Computed values

tetragonal PtPdZrSi2 (I-4m2, No. 119) by MACE-MPA-0 (machine-learned potential) (remark: doubtful) -> formation energy referenced to the I4/mmm phases of ZrPt2Si2 and ZrPd2Si2 -22.00 meV per atom
orthorhombic PtPd3Zr2Si4 (C222, No. 21) by DFT-LDA (remark: doubtful: it includes the strain energy of another functional's geometry) -> formation energy referenced to the I4/mmm phases of ZrPt2Si2 and ZrPd2Si2 -7.353 meV per atom